First-principles data

| crystal | case | functional | remark | result |
|---|---|---|---|---|
| the gas-phase reaction Ag(hfac)(PEt3) → Ag(hfac) + PEt3 | hfac: hexafluoroacetylacetonato | a collision-limit estimate on PBE0-D3(BJ) | not checked against measurements | upper limit of log10 k∞ (k∞ in s⁻¹) at 200 °C -2.3; upper limit of log10 k∞ (k∞ in s⁻¹) at 300 °C 1.4; upper limit of log10 k∞ (k∞ in s⁻¹) at 400 °C 4.1 |
| gas-phase reaction WO(OEt)4 → WO(OEt)3 + OEt | - | a collision-limit estimate on PBE0-D3(BJ) | not checked against measurements | upper limit of log10 k∞ (k∞ in s⁻¹) at 200 °C -17.6; upper limit of log10 k∞ (k∞ in s⁻¹) at 300 °C -10.8; upper limit of log10 k∞ (k∞ in s⁻¹) at 400 °C -6.1 |
| gas-phase reaction HfF4(PH3) → HfF4 + PH3 | - | a collision-limit estimate on CCSD(T)//PBE0-D3(BJ) | not checked against measurements | upper limit of log10 k∞ (k∞ in s⁻¹) at 200 °C 12.1; upper limit of log10 k∞ (k∞ in s⁻¹) at 300 °C 12.9 |
| gas-phase reaction AlMe(OH)2 → AlMe(OH) + OH | - | a collision-limit estimate on PBE0-D3(BJ) | not checked against measurements | upper limit of log10 k∞ (k∞ in s⁻¹) at 200 °C -38.9; upper limit of log10 k∞ (k∞ in s⁻¹) at 300 °C -29.0; upper limit of log10 k∞ (k∞ in s⁻¹) at 400 °C -22.0 |